Computed values

At the ωB97M-V//ωB97X-D3(BJ) level, the ligand redistribution Ta(CH$_3$)$_3$Cl$_2$(g) + Zn(C$_2$H$_5$)$_2$(g) → Ta(C$_2$H$_5$)(CH$_3$)$_3$Cl(g) + Zn(C$_2$H$_5$)Cl(g) (remark: not checked against measurements) shows an enthalpy of reaction at 298 K of 22.1 kJ/mol, a reaction Gibbs energy Δ$_r$G at 100 °C and 1 bar of 16.3 kJ/mol, a reaction Gibbs energy Δ$_r$G at 200 °C and 1 bar of 14.2 kJ/mol, a reaction Gibbs energy Δ$_r$G at 300 °C and 1 bar of 12.1 kJ/mol and a reaction Gibbs energy Δ$_r$G at 400 °C and 1 bar of 9.8 kJ/mol.